crystal; system; functional; remark; result
bare Pt(111); "reaction Ru(tmm)(CO)3 → C7H5O3Ru* + H* (by C-H scission; Ru(tmm)(CO)3 = tricarbonyl(trimethylenemethane)ruthenium) at a full inhibitor layer of pyridine (bound by pyridine → C5H4N* + ½ H2; 4.2 per nm²), 1.67 nm² cell, gas at 10 Pa"; transition-state theory on rev-vdW-DF2//r2SCAN+rVV10; "not checked against measurements; assumes that the H is carried off; the inhibitors move aside, over an unknown barrier; with estimated vibrations"; "log10 of the net rate per site in s⁻¹ at 150 °C, ignoring competing reactions -20.7; log10 of the net rate per site in s⁻¹ at 250 °C, ignoring competing reactions -17.1; log10 of the net rate per site in s⁻¹ at 350 °C, ignoring competing reactions -14.6"
hydroxylated monoclinic ZrO2(-111), with 4.5 bridging OH per nm²; "reaction [C4H8O]H* + MoCl5 → [C4H8O]MoCl4* + HCl at a full inhibitor layer of butanal (bound by butanal + H* → C4H9O*; 3.0 per nm²), less one molecule per cell,, 1.33 nm² cell, gas at 10 Pa"; transition-state theory on r2SCAN+rVV10; "not checked against measurements; other bonds change too; with estimated vibrations"; "log10 of the net rate per site in s⁻¹ at 250 °C, ignoring competing reactions 4.1; log10 of the net rate per site in s⁻¹ at 400 °C, ignoring competing reactions 4.1; log10 of the net rate per site in s⁻¹ at 550 °C, ignoring competing reactions 4.0"
amorphous SiO2 with 4.1 OH per nm²; "reaction O-[C10H23Si]* + HfCl4 → O-HfCl3* + [C10H23Si]Cl at a full inhibitor layer of (dimethylamino)dimethyl(octyl)silane (bound by SiMe2(nOct)(NMe2) + H* → SiC10H23* + C2H7N; 2.8 per nm²), 1.45 nm² cell, gas at 10 Pa"; transition-state theory on rev-vdW-DF2//r2SCAN+rVV10; "not checked against measurements; an unconfirmed saddle; one patch of a glass that a learned potential made; the slab has a lower form; with estimated vibrations"; "log10 of the net rate per site in s⁻¹ at 150 °C, ignoring competing reactions -23.1; log10 of the net rate per site in s⁻¹ at 250 °C, ignoring competing reactions -18.9; log10 of the net rate per site in s⁻¹ at 350 °C, ignoring competing reactions -16.0"
amorphous HfO₂ with 6.7 OH/nm²; reaction OH* + BuSH → SBu* + H2O (BuSH = butanethiol), A = 1.19 nm², P = 10 Pa; transition-state theory on rev-vdW-DF2//r2SCAN+rVV10; "this method missed its lab check on sticking probabilities; one patch of a glass that a learned potential made"; "log10 of the net rate per site in s⁻¹ at 150 °C, ignoring competing reactions 2.1; log10 of the net rate per site in s⁻¹ at 250 °C, ignoring competing reactions 1.9; log10 of the net rate per site in s⁻¹ at 350 °C, ignoring competing reactions 1.6; log10 of the net rate per site in s⁻¹ at 450 °C, ignoring competing reactions 1.3"